Crystal	Space group	System	Method	Remark	Result
conversion of [CrO$_{2}$(OH)$_{2}$] to [CrO$_{2}$(H$_{3}$SiO$_{4}$)(OH)] in water with uptake of H$_{4}$SiO$_{4}$ and release of H$_{2}$O	-	ligand, in any protonation state: silicate	DLPNO-CCSD(T)/CBS//B3LYP-D4 plus ωB97M-V/SMD solvation with no outer waters	not checked against measurements, and ωB97M-V/SMD's mean absolute error on binding constants is 8.1 log units; a large T1 diagnostic	log10 of the equilibrium constant at 25 °C -0.3
amorphous SiO$_{2}$ with 4.1 Si-CH$_{3}$ groups/nm²	-	S atom (in a molecule with no bond to the surface; bonded to H and C) of intact adsorbed PhSH, at a coverage of 0.69/nm²	PBEsol ΔSCF on r2SCAN+rVV10 geometries	its lab check passed, but had no case like this; one small patch, and a learned potential made the glass	core-level S 2p3/2 binding energy (from the vacuum level of the adsorbate-free surface, calibrated to one measured line) 168.30 eV
wurtzite AlN with Mg on 4.17% of the cation sites and O on 4.17% of the anion sites	-	stress-free, one quasi-random Al46Mg2N46O2 cell, uniform polarization reversal through the layered hexagonal structure	LDA	-	spontaneous polarization (half the charge switched along c) 132.6 μC/cm²
Cu	Fm-3m	jump of one solute Mg atom into a neighboring Cu vacancy, 2.53 Å jump with fractional vector 0, 0.5, 0.5	PBEsol	not checked against measurements	energy barrier 0.29 eV